Simulation summary

Calculations on tin at the antimony position (SnSb) (site 1 of 2) in FrRbSb₃ (Fmmm) (1-in-18 replacement) with r²SCAN yield an energy of substitution of 0.51 eV.